Calculated properties

According to DFT-PBEsol, the (11-20) surface of In4GaP5 (space group R3m) (6.1 Å film) has a surface energy per unit area of 0.7 J/m^2.
At the DFT-PBE level, the (010) face of platinum palladium silicide PtPdSi (space group C2/m) (7.9 Å film) (remark: doubtful: it includes the strain energy of another functional's geometry) shows a surface energy per unit area of 1.3 J/m^2.
According to DFT-PBE, the (001) face of hafnium titanium oxide HfTiO₄ (space group C2/m) (19.5 Å film) has a surface energy per unit area of 1.1 J/m^2.
According to PET-OMAD-S+D3(BJ) (machine-learned potential), the (110) surface of β-HgS (space group F-43m) (12.5 Å film) has a surface energy per unit area of 0.4 J/m^2.
According to PET-OMAD-S (machine-learned potential), intermetallic Au₂AgSn(001) surface (space group Cmcm) (9.8 Å film) has a surface energy per unit area of 0.6 J/m^2.
At the DFT-r2SCAN level, HfTiCN(110) surface (space group P4/mmm) (8.9 Å film) (remark: doubtful: it includes the strain energy of another functional's geometry) shows a surface energy per unit area of 1.4 J/m^2.
According to LAK, the (11-20) surface of Ga5PAs4 (space group R3m) (6.0 Å film) (remark: doubtful: it includes the strain energy of another functional's geometry) has a surface energy per unit area of 0.8 J/m^2.
According to r²SCAN+rVV10, Pr(0001) surface (space group P6₃/mmc) (8.3 Å film) (remark: doubtful) has a surface energy per unit area of 0.6 J/m^2.
At the PET-OMat-S (machine-learned potential) level, intermetallic CoAl₃(111) surface (space group Pm-3m) (10.9 Å film) shows a surface energy per unit area of 0.9 J/m^2.
At the DFT (LDA) level, the (0001) face of magnesium nickel sulfide MgNi₄S₆ (space group R-3) (16.0 Å film) (remark: doubtful: it includes the strain energy of another functional's geometry) shows a surface energy per unit area of 1.2 J/m^2.
At the DFT-r2SCAN level, intermetallic AgAl₅(100) surface (space group C2/m) (7.1 Å film) (remark: doubtful: it includes the strain energy of another functional's geometry) shows a surface energy per unit area of 0.9 J/m^2.
At the PET-MAD-S 1.6+D3(BJ) (machine-learned potential) level, the (100) face of indium gallium antimonide InGa₂Sb₃ (space group Imm2) (6.6 Å film) shows a surface energy per unit area of 0.7 J/m^2.
According to SevenNet-0 (machine-learned potential), the (010) face of tungsten zirconium silicide WZrSi₂ (space group Pmc2₁) (5.0 Å film) has a surface energy per unit area of 2.0 J/m^2.
According to DFT-PBE, the (110) surface of CoCu2Ti (space group P4mm) (4.3 Å film) (remark: doubtful: it includes the strain energy of another functional's geometry) has a surface energy per unit area of 1.8 J/m^2.
According to DFT-PBEsol, MnP-type PtSi(010) surface (5.4 Å film) has a surface energy per unit area of 1.7 J/m^2.
At the DFT-PBEsol level, alpha-Pd₃Nb(100) surface (7.8 Å film) shows a surface energy per unit area of 2.4 J/m^2.
At the DFT-PBE level, the (110) surface of Ti2ZnSi (space group Pmmm) (6.7 Å film) (remark: doubtful: it includes the strain energy of another functional's geometry) shows a surface energy per unit area of 1.6 J/m^2.
According to SevenNet-0 (machine-learned potential), the (110) face of vanadium niobium carbide VNbC₂ (space group P4/mmm) (4.4 Å film) has a surface energy per unit area of 1.2 J/m^2.
At the DFT (LDA) level, the (110) surface of Fe3NiB2 (space group Fmm2) (3.6 Å film) (remark: doubtful: it includes the strain energy of another functional's geometry) shows a surface energy per unit area of 3.3 J/m^2.
At the SevenNet-0 (machine-learned potential) level, intermetallic FeCo₄(110) surface (space group I4/mmm) (7.1 Å film) shows a surface energy per unit area of 2.3 J/m^2.
According to PW91, PdPtGeSi(100) surface (space group Pmn2₁) (8.9 Å film) (remark: doubtful: it includes the strain energy of another functional's geometry) has a surface energy per unit area of 1.3 J/m^2.
According to SevenNet-l3i5+D3(BJ) (machine-learned potential), the (10-11) surface of CaAl2Si2-type BaCd2As2 (space group P-3m1) (6.9 Å film) has a surface energy per unit area of 0.8 J/m^2.
At the DFT-PBEsol level, the (0001) face of strontium chromium nitride Sr₃CrN₃ (space group P6₃/m) (10.4 Å film) shows a surface energy per unit area of 0.7 J/m^2.
According to CHGNet 0.3.0 (machine-learned potential), rock-salt PbTe(001) surface (19.3 Å film) has a surface energy per unit area of 0.1 J/m^2.
According to PET-MAD-S 1.6 (machine-learned potential), Sn₂Sb₂SeTe₄(010) surface (space group Cm) (6.1 Å film) has a surface energy per unit area of 0.1 J/m^2.
According to PET-MAD-S 1.6 (machine-learned potential), the (100) face of tungsten molybdenum silicide W₂MoSi₆ (space group C2/m) (3.9 Å film) has a surface energy per unit area of 2.1 J/m^2.
At the DFT-PBEsol level, the (110) surface of AgSe (space group F-43m) (10.3 Å film) shows a surface energy per unit area of 0.3 J/m^2.
At the AM05 level, InAgTe₂ chalcopyrite(110) surface (9.0 Å film) (remark: doubtful: it includes the strain energy of another functional's geometry) shows a surface energy per unit area of 0.2 J/m^2.
According to PW91, the (11-20) surface of PbSnSTe (space group R3m) (4.4 Å film) (remark: doubtful: it includes the strain energy of another functional's geometry) has a surface energy per unit area of 0.1 J/m^2.
According to MEAM (force field), Ir(001) surface (3.8 Å film) has a surface energy per unit area of 2.9 J/m^2.
In experiments on the (0001) surface of Zn (P63/mmc), the surface energy is 0.575 J/m² (hcp, single crystal, (0001) face, cleavage). According to DFT-PBE, hexagonal close-packed Zn(0001) surface (21.6 Å film) (remark: doubtful: it includes the strain energy of another functional's geometry) has a surface energy per unit area of 0.3 J/m^2.
According to PET-OMat-S (machine-learned potential), intermetallic CoSn₂(101) surface (space group I4/mcm) (10.2 Å film) has a surface energy per unit area of 0.7 J/m^2.